Simulation summary

Y2Mg3Rh2 (space group C2/m) by r²SCAN => Re ε_r at 633 nm wavelength -4.3, absorptive part ε_2 of the complex permittivity for 633 nm light 16
Cs3MoBr7 (space group Cm) by r2SCAN+U+rVV10 => V/N 39 Å³/atom
UPuN2 (space group R-3m) by r²SCAN => Re ε_r at 633 nm wavelength 3.8, absorptive part ε_2 of the complex permittivity for 633 nm light 13
Sc2Mg (space group I4/mmm) by r²SCAN => Re ε_r at 633 nm wavelength -2.3, absorptive part ε_2 of the complex permittivity for 633 nm light 21
CdIn2I2Cl2 (space group C2/m) by r2SCAN+rVV10 => main component V_zz of the EFG tensor at Cd -1.97 ×10²¹ V/m², electric field gradient asymmetry η at the cadmium nucleus 0.28, main component V_zz of the EFG tensor at In -4.74 ×10²¹ V/m², electric field gradient asymmetry η at the indium nucleus 0.51, absolute value of eQV_zz/h at the indium nucleus 88.6 MHz, highest-frequency In NQR line 14.4 MHz
Sc2TiGaN (space group P4/mmm) by r²SCAN => electron occupation of the 4p subshell per gallium atom 2.8, occupied Ga 4p band centre relative to E_F -2.18 eV, electron occupation of the 2p subshell per nitrogen atom 4.2, occupied N 2p band centre relative to E_F -4.91 eV
AcZnAsO (space group P4/nmm) by r²SCAN => m_h (∥ ab) 0.31 m_e, hole effective mass along [001] 3.6 m_e
A15 Mo3Ge (space group Pm-3n) by r²SCAN => Re ε_r at 633 nm wavelength 8.2, absorptive part ε_2 of the complex permittivity for 633 nm light 32